Within LAK on r2SCAN geometries, an O atom (bonded to 4 Zn at 1.94 to 2.11 Å) in InGaZnO4 in the amorphous phase (non-defective cell, melt-quench realization 2) (remark: such values missed their lab check; a learned potential made the glass) is found to have a quadrupole coupling C_Q of ¹⁷O of 1.64 MHz.